Calculated properties

Hg$_3$Cd$_3$S$_2$Se$_4$ (#156); Stillinger-Weber (force field); average volume per atom: 26.9 Å³ per atom